Computed values

crystal & space group & case & functional & remark & result \\
\hline
La2Y2Ge2O & #139 & at the lattice parameters of La2Y2Sn2O & DFT-r2SCAN & doubtful: the average over energy may be far from the value at the Fermi level itself, and can even change the other way & density of states within about 0.2 eV of the Fermi energy 1.059 states/eV per atom \\
PNSe & #24 & - & DFT-HSE06 & - & calculated smallest direct gap 2.984 eV \\